First-principles data

[PBEsol] IrRh₂Te₃S₆ in C2/m: density ρ = 6.500 g/cc, average nearest-neighbour interatomic distance = 2.424 angstrom, lattice parameter a = 6.178 angstrom, b-axis lattice constant = 10.60 angstrom, β (conventional cell) = 102.4 deg, mean separation ⟨d⟩ between rhodium and its 6 closest neighbors = 2.351 angstrom
[PBEsol] LiZn2InSe4 in I-42m: lowest zone-center optical phonon frequency (negative if imaginary) = 62.77 cm^-1, average electronic part of the relative permittivity = 6.877, directionally averaged long-wavelength refractive index = 2.622
[LDA] Nb₆C₂N in P312: E_f = -0.84 eV/atom
[r2SCAN] Zr₄AlSiN₂ in P6̄m2: calculated band gap = 0.00 eV
[r2SCAN+SOC] YC₆ in R3̄m: calculated band gap = 0.00 eV
[PBEsol] BaMg₂S₃ in P3̄m1: calculated band gap = 1.58 eV
[r2SCAN+SOC] HfPd₆Cd in P4/mmm: E_f = -0.62 eV/atom
[HSE06] AgTlGeF6 in P312: E_f = -2.18 eV/atom
[HSE06] RbCdIrBr₄Cl₂ in C2: calculated band gap = 3.37 eV
[BEEF-vdW] ZrTi₃Mo₆Cr₂ in R3m: E_f = -0.01 eV/atom
[HSE06] MgPb₄S₅ in R3̄m: cell volume per atom = 24.7 Å³ per atom
[HSE06@PBE] LiBeP in P4/nmm, -0.75% uniaxial deformation along [001]: calculated band gap = 1.81 eV